Simulation summary

- Ti<sub>6</sub>Ga<sub>2</sub>Se (Fm-3m): r²SCAN average volume per atom 17.7 A^3/atom
- Ta<sub>5</sub>Cu<sub>3</sub> (P4/mmm): SCAN electronic density of states near the Fermi level (within about 0.2 eV) 0.706 states/eV per atom
- Sc<sub>2</sub>FeIr<sub>2</sub>CoAl<sub>2</sub> (P-4m2): PBEsol+DMFT highest long-lived on-site d-electron moment in the paramagnetic (PM) phase 0.949 μ_B, max. instantaneous d moment 1.866 μ_B, m*/m<sub>band</sub> 1.671
- C10F8 (P21/c), +2.4% uniaxial strain along [010]: HISS (remark: doubtful: the k-points may have missed a band edge, or a crossing of bands) CBM effective mass 7.96 m_e